Calculated properties

Crystal & Symmetry & System & Functional & Remark & Result \\
\hline
TiWCu & - & film, in (100) orientation,, roughly 8 angstroms thick, using the ordered phase's crystallographic axes, outermost copper atoms replaced by platinum & HSE12s & - & theoretical bandgap energy 0.00 eV \\
RaGa$_{2}$Br$_{6}$ & R3, no. 146 & 2D form, layer count 4 & mTASK & doubtful & electron affinity (EA) 2.73 eV \\
MgLaRu & P31m, no. 157 & neutral Ru vacancy (next to 6 La and 3 Mg), 27-site supercell & GGA-PBEsol & - & DOS within ~0.4 eV of E$_{F}$ 0.599 states/eV per atom \\
CsCu4Se3 & P4/mmm & neutral Cu vacancy, 32-atom cell & SOGGA & - & DOS within ~0.4 eV of E$_{F}$ 0.535 states/eV per atom \\